Compound; Symmetry; Case; lab value; Method; Remark; Result
monoclinic Co₃Cu intermetallic; C2/m, monoclinic; -; -; BLYP; -; "electronic density of states near the Fermi level (within about 0.2 eV) 1.062 states/eV per atom; mean carrier speed at the Fermi energy 2.719 10⁵ m/s; spin polarization near EF -70.28 %; maximum spin magnetic moment on a single atom 1.652 μ_B"
10H-zinc(II) sulfide; -; -0.5% uniaxial strain along [11-20]; unstrained ZnS (hexagonal (C6v)): electron mass = 0.28 m_e (single crystal); GGA-PBEsol; -; CBM effective mass 0.17 m_0
trigonal Ga₃Al₃As₅Sb; P3m1, trigonal; +2% biaxial strain in the (0001) plane, other dimensions held; -; HSE; -; calculated lowest direct band-gap energy E_dir 0.522 eV
rhombohedral ordered Si₀.₅Ge₀.₅; R3m, rhombohedral; +1% biaxial strain in the (0001) plane; -; GW (G0W0@PBE); -; calculated lowest direct band-gap energy E_dir 0.842 eV
NiAs-type MgTe; P63/mmc; +2% biaxial strain in the (10-10) plane; -; revPBE; -; CBM effective mass 0.29 m_0
ZrSiC2; R3m; +0.75% uniaxial strain along [0001]; -; PET-MAD-S 1.6+D3(BJ) (machine-learned potential); -; "energy difference ΔE with respect to the unstrained lattice 0.658 meV atom⁻¹; applied uniaxial stress (σ > 0 for tension) 2.181 GPa"
cubic HfSi (hafnium monosilicide); F4̄3m, cubic; -; HfSi (Pnma): formation enthalpy = -34 kcal/mol (298 K, listed as formation energy); GGA-PBE; -; formation enthalpy 0.51 eV per atom
GaCrO3; R3c; -; -; GGA-PBE; -; net magnetization 0.60 Bohr magnetons per atom
orthorhombic PdPtGeSi; Pmn2₁, orthorhombic; -; -; GGA-PBE; -; "mass density 10.47 g/cm3; mean distance to the closest neighbouring atom 2.493 angstrom; a 3.610 angstrom; lattice parameter b 5.744 angstrom; c-axis length 6.155 angstrom; average distance from the Pt site to its 10 nearest neighbors 2.726 angstrom"
tetragonal ordered Hf₀.₅Ti₀.₅O₂; I4̄m2, tetragonal; +0.75% shear strain between [110] and [001]; -; GGA-PBEsol; doubtful; hole effective mass mh* harmonically averaged over directions 2.552 m_0
TaNbP2; Pc; +1.5% biaxial strain in the (001) plane, other dimensions held; -; LDA; -; "energy difference ΔE with respect to the unstrained lattice 11.06 meV atom⁻¹; ⟨σ∥⟩ (tension positive) 7.750 GPa"
tetragonal AlScGaN₃ (aluminum scandium gallium nitride); I4mm, tetragonal; -; -; GGA-PBEsol; -; volume 9.8 A^3/atom
Cu2SO4; -; sheet; -; PBE+D3(BJ)-ATM; -; E_vac − E_CBM 3.32 eV
cubic AuCuIn intermetallic; F4̄3m, cubic; -; -; PET-OMAD-S (machine-learned potential); -; lowest ω_opt(Γ) (< 0 if imaginary) 111.5 cm-1
YOCl (yttrium oxide chloride); -; freestanding sheet; -; HSE06@PBE; -; E_vac − E_CBM 1.74 eV
monoclinic FeNiSb₆ (iron nickel antimonide); C2/m, monoclinic; -; -; GGA-PBE; -; maximum spin magnetic moment on a single atom 0.000 μ_B